compound & symmetry & system & theory & remark & result \\
\hline
InGaZnO₄ & P2/m & Li_Zn-Zn_Ga, ordered cations, ground-state configuration in each charge state & HSE06 & not checked against measurements & hydrostatic strain-induced shift in formation energy for charge state q = 0 at ΔV/V = -1.5% 86 meV; hydrostatic strain-induced shift in formation energy for charge state q = 0 at ΔV/V = +1.5% -108 meV; ΔE^f (q = 0, σ ∥ [100], ε = -1%) 64 meV; ΔE^f (q = 0, σ ∥ [100], ε = +1%) -70 meV \\
aqueous half-reaction [Fe(NH3)3(H2O)3]³⁺ + e⁻ ⇌ [Fe(NH3)3(H2O)3]²⁺ & - & - & ωB97M-V/SMD//B3LYP-D4 with no outer waters and a literature proton hydration energy & this method missed its lab check; the method's mean absolute error on like measurements is 0.49 V & standard electrode potential vs SHE 1.52 V \\
single Ru adatom on α-cristobalite SiO2(101) with 4.9 Si-H per nm² & - & incl. any reaction with the surface & rev-vdW-DF2 & the same calculation in r2SCAN+rVV10 missed its lab check; it reacts with the surface, and a lower structure may well be missing & adsorption energy relative to the isolated gas-phase atom (positive = exothermic) 2.27 eV \\
a free-standing (001) film of 6 cation layers cut from tetragonal (P42/nmc) HfO2 & - & indexed on a 3.6 × 3.6 × 5.2 Å cell, with 2 HF taken up on each face per 25 Å² cell & r²SCAN+rVV10 & not checked against measurements; it may have no barrier to the lower form; only metastable & mid-film cation–anion polar displacement (in-plane magnitude) 0.020 Å; absolute out-of-plane polar displacement of the cations with respect to the anions at mid-film 0.001 Å \\
Ru(0001) (clean surface) & - & reaction Ru(chd)(CO)3 → Ru(chd)(CO)3* (between the inhibitors; Ru(chd)(CO)3 = tricarbonyl(1,3-cyclohexadiene)ruthenium) at a full inhibitor layer of 3-hexyne (bound by hexyne → C6H9* + ½ H2; 3.2 per nm²), less one molecule per cell,, in-plane cell area 1.57 nm² & optB88-vdW//r²SCAN+rVV10 & not checked against measurements; the inhibitors move aside, over an unknown barrier; the top may be a constrained point on the way into the layer & transition-state energy relative to the separated reactants -0.02 eV; activation barrier from the adsorbed state 0.69 eV \\
diamond cubic Si & Fd-3m & interstitial Fe, charge +1, spin 3/2, about C3v symmetry, nucleus: Si with 4 Si at 2.35 to 2.42 Å and 1 Fe at 2.43 Å, 2.43 Å from the atom with the most spin, mean of 3 alike & DD-PBE0 on HSE06 geometries & - & net spin within the atom's Voronoi cell 0.053 electrons \\